Computed values

We ran r²SCAN+rVV10 on a surface O atom (bonded to H and Hf, and to Sn of the adsorbate; 0.1 Å above the adsorbate-free surface's top heavy atom) beside reacted Sn(NMe2)4 (turned into C8H25N4Sn (with H from the slab, on Hf and O)) on hydroxylated m-HfO2(-111) slab with 2.3 singly coordinated and 2.3 bridge-bonded OH groups per nm² of surface (coverage 0.76 per nm²) (remark: other products may be lower) and found that its d(O–H) is 0.96 Å, its d(O–Hf) is 2.18 Å and its O–Sn bond length to the adsorbate is 2.10 Å.
We ran rev-vdW-DF2 on surface-bound CH3NH on aluminum-terminated Al3Ta(110) (remark: this method missed its lab check) and found that its formation energy taking CH4(g), NH3(g) and H2(g) as reference states is -0.31 eV.
When gaseous SiBr(OMe) (name: bromo(methoxo)silicon) is calculated with ωB97M-V//ωB97X-D3(BJ), the Br 4p contribution to the orbital from which the electron is removed in vertical ionisation is 36 %, the Si 3s contribution to the orbital from which the electron is removed in vertical ionisation is 32 %, the Si 3p contribution to the orbital from which the electron is removed in vertical ionisation is 24 % and the r_rms of the orbital vacated on vertical ionisation is 1.9 Å.
We ran LC-ωPBE-D3(BJ)/SMD//B3LYP-D4 with no outer waters on the aqueous equilibrium [Cr(H2O)6]³⁺ + C6H5O7³⁻ ⇌ [Cr(C6H5O7)(H2O)3] + 3 H2O (ligand, in any protonation state: citrate) (remark: the same calculation in ωB97M-V/SMD missed its lab check; the method's mean absolute error on like measurements is 8.8 log units) and found that its log K for binding at 25 °C is 42.7.
When Al/Sc-terminated Al3Sc(111) with adsorbed CCHCHCC is calculated with RPBE//rev-vdW-DF2 (remark: the same calculation in rev-vdW-DF2 missed its lab check), the ΔE_f [CH4(g)/H2(g) reference] is 8.23 eV.
We ran PBEsol ΔSCF on r²SCAN+rVV10 geometries on a Cl atom (bonded to Mo) of intact adsorbed MoO2Cl2 on bare W(110) slab (coverage 0.88 per nm²) (remark: its lab check passed, but had no case like this; partly dissociated, with a bond stretched by over 18%; at best metastable, as a reacted form is lower) and found that its Cl 2p3/2 XPS peak position on a Fermi-referenced binding-energy scale calibrated with one measured line is 197.90 eV.
We ran r²SCAN + transition-state theory with a kT/h prefactor on an ordinary Si–Si bond in the vicinity of the interface of nitrided SiO2 with (001) silicon (1.2 Å into the Si from interface 1, total charge 0, reaction: Si-Si + H2S → Si-SH + H-Si) (remark: one path at one site in one model; not checked against measurements) and found that its log10(k_f/s⁻¹) with zero-point energy correction at 125 °C is -9.5, its log10(k_f/s⁻¹) with zero-point energy correction at 400 °C is -0.1, its log10 of the backward rate constant in s⁻¹, including ZPE correction, at 125 °C is 1.7 and its log10 of the backward rate constant in s⁻¹, including ZPE correction, at 400 °C is 6.5.
When substitutional rhodium on the gallium site (RhGa) in gallium nitride (net spin 0 μB at charge +2 and 1 μB at charge +1) is calculated with DD-r²SCAN, the offset ΔQ of the potential energy curve minima for charge states +2 and +1 is 1.53 amu^½ Å and the maximum displacement of any atom between the q = +2 and q = +1 geometries is 0.14 Å.
We ran r2SCAN meta-GGA on Si on Al's site in Al3Ti [I4/mmm] (the 2b Al site, D022 structure) and found that its Ω_rel (supercell size: 256 sites) is -3.7 Å3, its d_min(defect–Ti) is 2.61 Å and its Bader charge of the Si defect atom is -1.42 e.
We ran rev-vdW-DF2 on the dissociation of adsorbed CH3C(C)CC(CH3)CHO into adsorbed CH3C(C)CC(CH3)CO and H on Ru(10-11) (remark: not checked against measurements) and found that its reaction energy at infinite separation of the adsorbed species is -0.50 eV.
We ran RPBE on r²SCAN+rVV10 geometries on a single Cu adatom on free-standing pristine monolayer h-BN under 6% biaxial tensile strain (remark: the same calculation in r2SCAN+rVV10 missed its lab check) and found that its depth of the deepest binding site below the free-atom energy (positive if bound) is 0.01 eV and its transition-state energy relative to the isolated atom, for passage through the sheet is 4.37 eV.
We ran HSE06-D3(BJ)//r²SCAN+rVV10 on the reaction O-H* + SiCl4 → O-SiCl3* + HCl on amorphous Al2O3 with 7.2 OH/nm² (1.11 nm² cell) (remark: r2SCAN+rVV10 missed its lab check on barriers; a higher saddle may lie on the way; includes a surface proton's move; one patch of a glass that a learned potential made; other bonds change too; the slab has a lower form) and found that its reaction barrier from the adsorbed state is 0.21 eV.